DFT results

Within TASK, an O vacancy with added S near the interface of HfO2 on Si(001) (0.3 Å into the amorphous HfO2 from interface 1, the upper (001) face of Si against HfO2) (remark: one site in one model; a metastable level in HSE06; includes a wider rearrangement of the stack; the same calculation in HSE06 missed its lab check) is found to have a transition level above valence band of Si (+2/+1) of 0.93 eV.
water attack facilitated by NH3(aq) on the SiN_x model cluster Si(NH2)2F-N(SiH3)2 with rupture of the Si–N bond (3 added explicit waters, c(etchant) = 1 mol/L, along the associative path) was studied in PBE0-D3(BJ)/SMD//B3LYP-D4 (remark: this method missed its lab check; the change with temperature is unreliable; probably overstates the barrier, as another protonated group would leave first; ωB97M-V's Si-N barriers are far below those from measured etch rates), where its log10 of the Eyring rate per bond in s⁻¹ (80 °C, 1 mol/L of etchant) equals 2.1.